First-principles data

Crystal	Symmetry	Case	Method	Cell volume per atom [A^3/atom]
ordered ReS1.25Se0.25Te0.5	P3m1	external pressure of 2 GPa	rev-vdW-DF2	19.0